We ran PBEsol on Mn substituting for V in ZrNbV4 in F-43m (1 in 16) and found that its substitutional energy is -0.97 eV.
When an InSbSe2(11-20) slab in R-3m (film 6.2 angstroms in thickness) is calculated with PET-OMAD-S (machine-learned potential), the surface energy is 0.46 J/m².